Simulation summary

| crystal | space group | case | theory | remark | result |
|---|---|---|---|---|---|
| h-BN | P63/mmc | Ir on B's site, with the pure elements as reservoirs | r2SCAN+rVV10 with HSE06 band edges | not converged with the cell's size; not checked against measurements | midgap formation energy 8.46 eV; favored charge state for the Fermi level at the gap center 0.00 e |
| Al,Y-codoped polar orthorhombic (Pca2_1) HfO₂ with Al on 6.25% and Y on 6.25% of the cation sites and compensating vacancies on 3.12% of the O sites | - | stress-free, one quasi-random Hf28Al2Y2O62 cell, uniform polarization reversal with oxygen crossing the cation planes, through Pbcm | r2SCAN+rVV10 | the polar phase is strongly distorted | mean displacement of the anion sublattice relative to the cation sublattice 0.902 angstrom; path-averaged dynamical charge of the anion -2.01 e |
| gas-phase ion-pair formation e⁻ + C7F8 → C7F7⁺ (SMILES F[C](F)c1c(F)c(F)c(F)c(F)c1F) + F⁻ + e⁻ | - | parent molecule: octafluorotoluene | ωB97M-V//ωB97X-D3(BJ) | not checked against measurements | thermodynamic threshold energy at 0 K 9.21 eV |
| Si:Te (Fd-3m, [Te] = 7.7×10²⁰ cm⁻³, 1.56% of Si sites) | - | periodic array of neutral dopants, at the undoped r2SCAN lattice | r²SCAN | not checked against measurements | calculated ΔE_g from dopant-induced strain only 0.013 eV |
| gas-phase DEA reaction PF₂Cl + e⁻ → PFCl + F⁻ | - | - | PBE0-D3(BJ)//ωB97X-D3(BJ) | not checked against measurements | thermodynamic threshold energy at 0 K 1.90 eV |
| loss of a neutral Mn atom on electron ionization of gaseous Mn(OH) to leave OH⁺ and 2 free electrons | - | - | r2SCAN-D4//ωB97X-D3(BJ) | not checked against measurements | thermodynamic threshold energy at 0 K 16.80 eV |
| bare Ru(0001) | - | reaction [C2H5S]* + Hf(NMe2)4 → NMe2* + [C2H5S]Hf(NMe2)3 (Hf(NMe2)4 = tetrakis(dimethylamido)hafnium) at a full inhibitor layer of ethanethiol (bound by EtSH → C2H5S* + ½ H2; 6.3 per nm²), 1.57 nm² cell, gas at 10 Pa | transition-state theory on rev-vdW-DF2//r2SCAN+rVV10 | not checked against measurements; an inhibitor lifts off the surface, over an unknown barrier; from a constrained structure, not a true saddle; with estimated vibrations | log10 of the rate constant from the adsorbed state in s⁻¹ at 250 °C -36.8 |
| Al₂O₃ on GaAs(001) (Ga-term.) | - | Ga atom (bonded to 4 As at 2.45 to 2.47 Å; 9.0 Å into the GaAs from the interface) in a stack | HSE06 ΔSCF | atoms' shifts narrowly missed their lab check; one small model of the interface | Ga 2p BE shift (reference: mean peak position inside the GaAs) 0.01 eV |
| gas-phase ion-pair formation e⁻ + Se(NHMe)2 → Se(NHMe)⁻ + NHMe⁺ (rearranged) + e⁻ | - | - | B2GP-PLYP-D3(BJ)//ωB97X-D3(BJ) | not checked against measurements | thermodynamic threshold energy at 0 K 6.71 eV |
| bare NiAl(110) | - | reaction Hf(NMe2)4 → C8H23HfN4* + H* (by C-H scission; Hf(NMe2)4 = tetrakis(dimethylamido)hafnium), 0.92 nm² cell, gas at 10 Pa | transition-state theory on optB88-vdW//r2SCAN+rVV10 | r2SCAN+rVV10 missed its lab check on sticking probabilities; assumes that the H is carried off; crowded by its periodic images; with estimated vibrations | lg(r_net / s⁻¹) per site, competing pathways excluded, T = 150 °C 1.3; lg(r_net / s⁻¹) per site, competing pathways excluded, T = 250 °C 3.4; lg(r_net / s⁻¹) per site, competing pathways excluded, T = 350 °C 3.5; lg(r_net / s⁻¹) per site, competing pathways excluded, T = 450 °C 2.3 |
| pre-reaction complex of the gas-phase oxidative addition IrCl(CO)₂ + HCl → IrHCl₂(CO)₂ | - | singlet | PBE0-D3(BJ)//ωB97X-D3(BJ) | not checked against measurements | H(298 K) − ΣH(free reactants, 298 K) -71.7 kJ mol⁻¹ |
| RuH(CO)₂⁻(g) → Ru(CO)₂⁻(g) + H(g) | - | - | ωB97M-V//ωB97X-D3(BJ) | not checked against measurements; unsure, as CCSD(T) disagrees | dissociation energy at 0 K 3.16 eV |
| O interstitial in 3:2:1 (In:Ga:Zn) amorphous In-Ga-Zn oxide | - | Fermi level at the conduction band minimum, against ½O2 | HSE06 (relaxed in HSE06) | a learned potential made the glass; not checked against measurements, and a related check on crystals missed | SD of E_form over sites (charge state 0) 0.22 eV; SD of E_form over sites (charge state -1) 0.19 eV; SD of E_form over sites (charge state -2) 0.20 eV |
| the aqueous cleavage of the Ge-H bond of Ge(OH)3-H by OH⁻ | - | 3 further explicit waters, etchant at 1 mol/L, associative path | r2SCAN-D4/SMD//B3LYP-D4 | this method missed its lab check | ΔG(separated reactants → reactant complex) at 25 °C -3.1 kJ mol⁻¹; free energy of TS1 (Ge–O formation with H transfer) relative to the isolated reactants at 25 °C 20.6 kJ mol⁻¹; ΔG(INT1, adduct) at 25 °C relative to separated reactants 2.1 kJ mol⁻¹; Gibbs free energy change ΔG on going from the separated reactants to the second TS (Ge–H scission) at 25 °C 77.5 kJ mol⁻¹; ΔG of the second intermediate vs. separated reactants (bond broken, new group bound to the center, 25 °C) 67.0 kJ mol⁻¹; Gibbs free energy of TS3 (H transfer) relative to the separated reactants at 25 °C 64.8 kJ mol⁻¹ |
| gas-phase reaction Hf(CH3)2Cp2 + SiF(OSiH3)3 → Hf(CH3)Cp2F + Si(CH3)(OSiH3)3 | - | second reactant: a molecular model of a fluoride; surface modeled: silica | transition-state theory with Eckart tunneling on ωB97M-V//ωB97X-D3(BJ) | not checked against measurements | log₁₀ of the second-order rate constant (cm³ molecule⁻¹ s⁻¹) in the infinite-pressure limit at 100 °C -28.5; log₁₀ of the second-order rate constant (cm³ molecule⁻¹ s⁻¹) in the infinite-pressure limit at 200 °C -26.1; log₁₀ of the second-order rate constant (cm³ molecule⁻¹ s⁻¹) in the infinite-pressure limit at 300 °C -24.6; log₁₀ of the second-order rate constant (cm³ molecule⁻¹ s⁻¹) in the infinite-pressure limit at 400 °C -23.4 |
| baddeleyite-type hafnium oxide | - | W_Hf, charge +1, spin 1/2, about C1 symmetry, nucleus: W with 7 O at 1.91 to 2.21 Å, part of the defect and with the most spin | r2SCAN on HSE06 geometries | - | atomic spin population (Voronoi partitioning) 0.746 electrons |
| Ge_In + H near the interface of amorphous Al₂O₃ on amorphous In₃GaZn₂O₈ | - | 2.3 Å into the amorphous In3GaZn2O8 from interface 1 | HSE | one site in one model; not checked against measurements | hydrogen binding energy (positive when bound, relative to the free atom) for E_F at the top of the valence band of amorphous In₃GaZn₂O₈ 5.75 eV; energy required to remove the H atom to a free atom, with the Fermi level at midgap of amorphous In₃GaZn₂O₈ 4.62 eV; dissociation energy for release of a free H atom, E_F = E_CBM of a-In₃GaZn₂O₈ 3.49 eV |
| cadmium selenide (CdSe) | F4̄3m | (111) intrinsic stacking fault, repeated every 50 Å | HSE06 on r2SCAN geometries | - | calculated bandgap of the fault-free crystal 1.486 eV |
| gallium nitride (GaN) | - | Bᵢ, charge +3, no free-carrier scattering, 1e20 defects/cm³ | r2SCAN + T-matrix and Boltzmann transport | this method missed its lab check on dopants that give free carriers; the defect's scattering is probably a little low | mean defect scattering rate of 1 THz phonons 0.45 ns⁻¹; mean defect scattering rate of 1.5 THz phonons 4.2 ns⁻¹; mean defect scattering rate of 2 THz phonons 54 ns⁻¹; mean defect scattering rate of 3 THz phonons 110 ns⁻¹; mean defect scattering rate of 4 THz phonons 98 ns⁻¹; mean defect scattering rate of 6 THz phonons 120 ns⁻¹ |
| gas-phase reaction of C(OH) with a free electron to produce C and the OH⁻ anion | - | - | B2GP-PLYP-D3(BJ)//ωB97X-D3(BJ) | not checked against measurements | thermodynamic threshold energy at 0 K 3.71 eV |
| Si(110), with one H on each top Si atom | - | Mo atom (in ClMoO2; bonded to 2 O and Cl, and to Si of the surface) of the adsorbed product of the step Si-H* + MoO2Cl2 → Si-MoO2Cl* + HCl, coverage 0.80 per nm² | r2SCAN ΔSCF on r2SCAN+rVV10 geometries | its lab check passed, but had no case like this; its calibration, in a metal, may not carry over; the product may have lower forms; less sure, as electrons probably drifted into a level that the hole pulls down; less sure for a transition metal in a compound | Mo 3d5/2 XPS peak position on a binding-energy scale zeroed at the adsorbate-free surface's vacuum level and calibrated with one measured line 235.43 eV |
| gaseous [ZnH(NEt2)]2 | - | - | PBE0-D3(BJ) | - | permanent dipole moment 0.43 D; highest occupied molecular orbital (HOMO) energy -6.26 eV; calculated ΔE_HOMO-LUMO 5.74 eV; ZPVE 763.7 kJ mol⁻¹; standard entropy S° at 298 K 570 J/(mol K); strongest IR band position (harmonic) 1869 cm⁻¹ |
| amorphous InGaZnO4 of low density (5.24 g/cm³) | - | O atom (bonded to 1 In, 1 Ga and 1 Zn; 3.40 Å from the defect) at an O vacancy holding one H (charge -1; as H on metal; the missing O was bonded to 2 In and 1 Zn; nearest metals In at 1.6 Å, In at 1.8 Å, Zn at 2.2 Å, Zn at 2.6 Å and In at 3.4 Å) | LAK on r2SCAN geometries | such values missed their lab check; a learned potential made the glass; metals trap two of the electrons, and in HSE06 such forms are almost never as stable as charge +1 | ¹⁷O C_Q -4.07 MHz |
| hafnon (hafnium silicate) | - | N_O–V_O center, charge +1, atom: Hf with 6 O at 2.03 to 2.27 Å and 1 N at 2.15 Å, 2.2 Å from the defect | HSE06 ΔSCF on r2SCAN geometries | such values missed their lab check, which had only other elements; the frozen core may make Hf's shifts 10 to 20% too large | Hf 4f BE shift vs. pristine crystal -0.01 eV |